| crystal | space group | method | remark | result |
|---|---|---|---|---|
| Cu2S3Si | Imm2 | MS0 | - | formation enthalpy -0.4 eV per atom |
| Ba2GeO4 | Pnma | LDA | doubtful: it includes the strain energy of another functional's geometry | formation enthalpy -2.8 eV per atom |
| Al3CoGe2Sc3 | P-62m | HSE12s | - | cell volume per atom 17 Å3/atom |
| H3Nb2S6Ta | Cm | HSE06+D3(BJ) | - | bulk modulus B0 74 GPa |